First-principles data

At the r2SCAN+SOC level, TaCaBa2O6 in C2/m, monoclinic shows a DOS within ~0.4 eV of EF of 0.862 states/eV per atom.
At the rMS-RPBEl level, B2 RuTi in Pm-3m, cubic shows a DOS within ~0.4 eV of EF of 0.250 states/eV per atom.
At the HSE06 level, Ca3Cu7Ga2 in C2/m shows a DOS within ~0.4 eV of EF of 0.383 states/eV per atom.
At the HSE06 level, a neutral Mn vacancy in MnAu5In in P4/mmm (28-atom cell) shows a DOS within ~0.4 eV of EF of 0.302 states/eV per atom, a spin polarization P close to the Fermi level of -1.22 %, a net spin magnetic moment per cell of 14.29 μ_B and a max. atomic spin moment ms of 4.615 μ_B.
According to HSE06, Au3Pd4Y in Pmma, orthorhombic has a DOS within ~0.4 eV of EF of 0.240 states/eV per atom.
At the PBEsol level, a neutral Li interstitial in ScWF6 in Fm-3m (32-atom cell) shows a DOS within ~0.4 eV of EF of 0.876 states/eV per atom.
According to HSE06, the point defect V_Mo^{0} in MoHfN in P3m1, trigonal (27-atom cell) has a DOS within ~0.4 eV of EF of 0.294 states/eV per atom.
At the HISS level, the point defect Li_i^{0} in Bi4Ba3Li4 in C2/m, monoclinic (33-atom cell) shows a DOS within ~0.4 eV of EF of 0.065 states/eV per atom.
At the HSEsol level, Al8Cu2MoW in P312, trigonal shows a DOS within ~0.4 eV of EF of 0.424 states/eV per atom.
At the MS2 level, the point defect Cr_Ru in modified-fluorite ruthenium dioxide (1 in 8) shows a DOS within ~0.4 eV of EF of 0.484 states/eV per atom, a spin polarization P close to the Fermi level of -4.98 %, a net spin magnetic moment per cell of 1.982 μ_B and a max. atomic spin moment ms of 2.571 μ_B.
At the vdW-DF-cx level, the point defect Li_Au in SnAuCu in I4/mmm, tetragonal (1 in 10) shows a DOS within ~0.4 eV of EF of 0.312 states/eV per atom.
At the v2-sregTM level, Ag5Pd2 in C2/c, monoclinic shows a DOS within ~0.4 eV of EF of 0.293 states/eV per atom.
At the rMS-RPBEl level, In3AuBa in Fmm2, orthorhombic shows a DOS within ~0.4 eV of EF of 0.421 states/eV per atom.
At the PBEsol level, a neutral Te vacancy (site 2 of 3) in Y6GaTe5 in C2/m (36-atom cell) shows a DOS within ~0.4 eV of EF of 0.463 states/eV per atom.
At the LDA+SOC level, TaHfB4 in P6/mmm, hexagonal (remark: doubtful) shows a DOS within ~0.4 eV of EF of 0.238 states/eV per atom.
At the r2SCAN level, Fe3Te8 in R-3 shows a DOS within ~0.4 eV of EF of 0.415 states/eV per atom, a spin polarization P close to the Fermi level of -1.24 % and a max. atomic spin moment ms of 1.812 μ_B.
At the vdW-DF3-opt2 level, AuIr2Ta2 in P4/mbm, tetragonal shows a DOS within ~0.4 eV of EF of 0.613 states/eV per atom.
According to r2SCAN, the point defect Sb_Si^{0} in Ni9SiSb2 in P4/mmm, tetragonal (48-atom cell) has a DOS within ~0.4 eV of EF of 0.681 states/eV per atom.
According to HSE12s, the point defect K_Sr in Pt3SrP in C2/m, monoclinic (1 in 6) (remark: doubtful: the cells may differ in a second way, such as a distortion that only some of them made, so their differences needn't come from the stated change) has a DOS within ~0.4 eV of EF of 0.208 states/eV per atom.
According to PBEsol, the point defect V_Ge^{0} in Au2EuGe2 in I4/mmm, tetragonal (25-atom cell) has a DOS within ~0.4 eV of EF of 1.690 states/eV per atom, a spin polarization P close to the Fermi level of 76.97 %, a net spin magnetic moment per cell of 34.35 μ_B and a max. atomic spin moment ms of 6.774 μ_B.
According to WC, the point defect Rh_Co in Co2La in Fd-3m, cubic (25% Rh) has a DOS within ~0.4 eV of EF of 1.140 states/eV per atom, a spin polarization P close to the Fermi level of -42.51 %, a net spin magnetic moment per cell of 1.9 μ_B and a max. atomic spin moment ms of 0.747 μ_B.
At the HISS level, NiCo3P4 in Pm, monoclinic shows a DOS within ~0.4 eV of EF of 0.311 states/eV per atom.
At the PBEsol level, the point defect Pt_Pd in Ga4NiPd2Ca in R-3m, rhombohedral (1 in 8) shows a DOS within ~0.4 eV of EF of 0.402 states/eV per atom.
According to PBEsol, BiRuO4 in Cmcm, orthorhombic has a DOS within ~0.4 eV of EF of 0.510 states/eV per atom, a spin polarization P close to the Fermi level of 12.39 % and a max. atomic spin moment ms of 0.362 μ_B.
According to PBEsol, the point defect V_I^{0} in TcCs2Br4I2 in I4/mmm, tetragonal (36-atom cell) (remark: doubtful: a missing or small moment may come from starting with too little spin, or none) has a DOS within ~0.4 eV of EF of 0.804 states/eV per atom.
According to optB88-vdW, the point defect La_Ti in L12 Ir3Ti in Pm-3m, cubic (1 in 8) has a DOS within ~0.4 eV of EF of 0.777 states/eV per atom.
At the PBEsol level, the point defect Ge_Si (site 7 of 10) in Sn2Si5 in P1, triclinic (1 in 20) shows a DOS within ~0.4 eV of EF of 0.122 states/eV per atom.
According to r2SCAN, Ir2ZrHfSb2 in P-42m, tetragonal has a DOS within ~0.4 eV of EF of 0.227 states/eV per atom, a shear modulus (VRH average) of 69.03 GPa, a Young's modulus (Voigt–Reuss–Hill average) of 179.9 GPa, an elastic stiffness c11 of 254.4 GPa, an elastic stiffness c12 of 103.3 GPa and an elastic stiffness c13 of 102.8 GPa.
At the HSE06 level, the point defect V_Au^{0} (site 2 of 2) in SnAgAu6 in P-6m2, hexagonal (24-atom cell) (remark: doubtful) shows a DOS within ~0.4 eV of EF of 0.233 states/eV per atom.
At the PBEsol level, S substituting for O (site 2 of 2) in CrO2 in Pnma (6.25% S) shows a DOS within ~0.4 eV of EF of 0.393 states/eV per atom, a spin polarization P close to the Fermi level of 98.67 %, a net spin magnetic moment per cell of 16 μ_B and a max. atomic spin moment ms of 2.149 μ_B.
At the r2SCAN level, the point defect Zn_Fe in MgCu2-type Fe2Yb (1 in 16) shows a DOS within ~0.4 eV of EF of 2.258 states/eV per atom, a spin polarization P close to the Fermi level of -80.40 %, a net spin magnetic moment per cell of 35.28 μ_B and a max. atomic spin moment ms of 2.634 μ_B.
At the LDA level, magnetite (Fe3O4) in Fd-3m shows a DOS within ~0.4 eV of EF of 0.922 states/eV per atom, a spin polarization P close to the Fermi level of -81.16 % and a max. atomic spin moment ms of 3.225 μ_B. Experimentally, it has an ordered moment of 3.82 μB (single crystal, for Fe, 298 K, A (tetrahedral) site, 1.2% Ti, room temperature uncertain).